Simulation summary

We ran HSE06 on r²SCAN geometries on a Zn atom (bonded to 5 O; 3.83 Å from the defect) at an O vacancy holding two H (charge 0; as two H on metals; the missing O was bonded to 3 In and 1 Zn; nearest metals Zn at 1.9 Å, In at 2.2 Å, In at 2.2 Å, In at 2.3 Å and Ga at 3.1 Å) in non-crystalline InGaZnO₄ formed by cooling at 3 kelvin per picosecond (remark: such values missed their lab check; a learned potential made the glass) and found that its QCC C_Q for Zn-67 is -24.3 MHz.